Calculated properties

formula	symmetry	method	remark	energy of mixing from CaCu5 and CaPt5 in the P6/mmm structure [meV/atom]
CaCu2Pt3	Cmmm, no. 65	WC	doubtful: it includes the strain energy of another functional's geometry	-84.12